r2SCAN+rVV10 run on ErNiSb(110) with a magnesium antimonate (100) overlayer finished: work per unit area to separate the interface into two free surfaces = 2.90 J/m², shortest distance across the interface = 2.00 Å, interface dipole = 2.43 eV
r2SCAN with HSE06 band edges run on crystalline TaYN2/zirconia (remark: a learned potential made the glass; doubtful) finished: p-type SBH = 4.127 eV